Computed values

Formula & Space group & Case & Theory & Remark & Result \\
\hline
Sr2AuBiO6 & C2/m, monoclinic & - & r2SCAN+D3(BJ)-ATM & - & calculated max. energy gap near EF 1.921 eV; calculated highest occupied to lowest unoccupied eigenvalue gap 1.921 eV \\
CuIn2AsS2(100) & I-4m2, tetragonal & 8.1 Å thick & HSE06 hybrid DFT & - & calculated smallest direct gap 0.718 eV \\
KRhO2 & R-3m, rhombohedral & Co_Rh defect, 1 out of 7 & GGA-PBEsol & doubtful: two programs disagree under PBEsol & substitutional energy -0.28 eV \\
RaWF6 & R-3m, rhombohedral & - & HSE06 hybrid DFT & - & calculated max. energy gap near EF 5.637 eV; calculated highest occupied to lowest unoccupied eigenvalue gap 1.567 eV \\
Rb2NbBr4I2 & I4/mmm & neutral I vacancy, 36-atom cell & GGA-PBEsol & doubtful: a missing or small moment may come from starting with too little spin, or none & density of states within about 0.4 eV of the Fermi energy 0.780 states/eV per atom \\
wurtzite GaAs & P6_3mc, hexagonal & Hf_Ga defect, 6.25% Hf-doped & GGA-PBEsol & doubtful: the moment doesn't fit the electron count, so bands are partly filled on this k-mesh & net spin magnetisation per cell 0.571 μB; largest atomic spin magnetic moment 0.166 μB \\
KCaBrI2 & P21/m & (010) surface, 4.6 Å film & HSE06 hybrid DFT & - & electron affinity 2.11 eV \\
Sn2SiSe2S2 & Cm, monoclinic & - & HSE06 hybrid DFT & doubtful: the cells may differ in a second way, such as a distortion that only some of them made, so their differences needn't come from the stated change & calculated bandgap energy 1.84 eV \\
KAg2PSe4(100) & I-42m, tetragonal & 3.4 Å thick & HSE06 hybrid DFT & - & ionization potential (IP) 5.86 eV \\
La3Rh4Ga2 & C2/m, monoclinic & - & MS-B86bl & - & density of states within about 0.4 eV of the Fermi energy 0.604 states/eV per atom \\
AmCl3(0001) & P6_3/m, hexagonal & 6.2 Å thick & LDA+U & - & E_surf 0.58 J m⁻² \\
HfZr2Fe9 & R-3m & - & PET-OMat-S (machine-learned potential) & - & VRH shear modulus G 65.24 GPa; VRH Young's modulus 166.5 GPa; C11 215.0 GPa; C12 81.09 GPa; C13 75.24 GPa; C33 223.9 GPa \\